O₆TeW (Cmmm, No. 65), +1.6% biaxial strain in the (100) plane, other dimensions held; r2SCAN; conduction-band effective mass: 0.36 m_0
Hf₄Ni₂PdPtSi₄ (Pm, No. 6); HSE06; conduction-band effective mass: 0.65 m_0